Compound	Case	Theory	Remark	Trap energy ET − EV for the +3/+2 transition, with respect to the a-In2O3 valence band [eV]
V_O with NH added, near the amorphous HfO2/amorphous In2O3 interface	a-HfO2 side of interface 1, d = 1.0 Å	TASK	one site in one model; a metastable level in HSE06; the passivant doesn't stay bonded at the defect; its depth differs with its charge; the same calculation in HSE06 missed its lab check	0.89